PF<sub>3</sub> on the (100) surface of rhodium; detailed balance with unit sticking on r2SCAN+rVV10//rev-vdW-DF2 (remark: the same calculation in rev-vdW-DF2 missed its lab check on binding energies); log10 of the rate constant for desorption in s⁻¹ at 200 °C -7.2; log10 of the rate constant for desorption in s⁻¹ at 300 °C -3.1; log10 of the rate constant for desorption in s⁻¹ at 400 °C -0.3